First-principles data

DFT (PBEsol) predicts that AgCuSn8 [C222] has a ΔEf of 0.01 eV/atom.
When Ni2Al3 (P-3m1) is measured, the formation enthalpy is -67.5 kcal/mol (298 K). DFT (PBE) gives Ni₂Al₃ [R-3m] a ΔEf of -0.13 eV/atom.
r²SCAN+rVV10 gives HfLa₂N₂Te₂ [P-6m2] (remark: doubtful: it includes the strain energy of another functional's geometry) a ΔEf of -1.24 eV/atom.
r2SCAN meta-GGA predicts that Ga₄PAsSb₂ [R3m] (remark: doubtful: it includes the strain energy of another functional's geometry) has a ΔEf of -0.29 eV/atom.
DFT (PBE) gives Al₂Sc₃N₅ [I4/mmm] (remark: doubtful: it includes the strain energy of another functional's geometry) a ΔEf of -1.58 eV/atom.
DFT (PBE) gives HgCd₄Te₅ [P3m1] (remark: doubtful: it includes the strain energy of another functional's geometry) a ΔEf of -0.34 eV/atom.
DFT (PBEsol) predicts that ZnSrF₄ [P4/mmm] has a ΔEf of -2.96 eV/atom.
r2SCAN meta-GGA gives bismuth ferrite [R3m] a ΔEf of -1.42 eV/atom.
DFT (PBE) gives Pb3S2Se [P31m] (remark: doubtful: it includes the strain energy of another functional's geometry) a ΔEf of -0.46 eV/atom.
DFT (PBE) gives GaSc₄N₅ [C2/m] a ΔEf of -1.48 eV/atom.
r2SCAN meta-GGA gives Ti3Nb2N5 [R-3m] a ΔEf of -1.65 eV/atom.
revPBE gives Al₂GaScN₄ [Pm] (remark: doubtful: it includes the strain energy of another functional's geometry) a ΔEf of -0.97 eV/atom.
r2SCAN meta-GGA predicts that PAs [R3m] has a ΔEf of 0.09 eV/atom.
PET-MAD-S 1.6 (machine-learned potential) predicts that Cu₂ClI [P3m1] has a ΔEf of -0.39 eV/atom.
RPBE gives Co₂MgO₃ [P3m1] (remark: not the ground state; doubtful: it includes the strain energy of another functional's geometry) a ΔEf of -1.16 eV/atom.
PET-OMat-S (machine-learned potential) gives Ag₂Mo₅ [Fmmm] a ΔEf of 0.29 eV/atom.
DFT (PBEsol) gives Co₈Si₃Ge [Pm] (ferromagnetic) (remark: doubtful) a ΔEf of -0.46 eV/atom.
AM05 predicts that Al₅P₃As₂ [I-4m2] has a ΔEf of -0.48 eV/atom.
DFT (PBE) gives ReWO₆ [P4/mmm] (remark: doubtful) a ΔEf of -1.90 eV/atom.
DFT (PBEsol) gives AuLuK₂I₆ [Fm-3m] a ΔEf of -1.19 eV/atom.
DFT (PBE) gives SnSi₃O₈ [Imm2] a ΔEf of -2.26 eV/atom.
When SnS (Pnma) is measured, the formation enthalpy is -100 kJ/mol (298 K). rev-vdW-DF2 gives tin monosulfide [P6₃/mmc] a ΔEf of -0.48 eV/atom.
MACE-MPA-0 (machine-learned potential) predicts that Nb₂Ta₂CN₃ [C2/m] has a ΔEf of -0.93 eV/atom.
r2SCAN meta-GGA predicts that Ru4Ir3 [R-3m] (remark: doubtful: it includes the strain energy of another functional's geometry) has a ΔEf of 0.01 eV/atom.
PBE+D3(BJ) predicts that PtSnS₄ [P-3m1] has a ΔEf of -0.48 eV/atom.
DFT (PBE) predicts that B2 AuMn [Pm-3m] has a ΔEf of -0.08 eV/atom.
DFT (PBE) gives WC₂SiO₈ [P3] (remark: doubtful: it includes the strain energy of another functional's geometry) a ΔEf of -1.35 eV/atom.
PBE+U predicts that CoFeGeO₄ [Pnma] has a ΔEf of -1.76 eV/atom.
PET-OMat-S (machine-learned potential) predicts that Pt₂GeSi [P2₁/m] has a ΔEf of -0.57 eV/atom.
PET-OMat-S (machine-learned potential) predicts that SbSe [P6₃/mmc] has a ΔEf of 0.00 eV/atom.
Measurements on SnSe2 (P-3m1) find a formation enthalpy of -124.7 kJ/mol (298 K). PBE+D3 predicts that 1T-tin diselenide [P-3m1] (remark: doubtful: it includes the strain energy of another functional's geometry) has a ΔEf of -0.36 eV/atom.
DFT (PBE) gives La2Co3AuSi4 [P-4m2] (remark: doubtful: it includes the strain energy of another functional's geometry) a ΔEf of -0.64 eV/atom.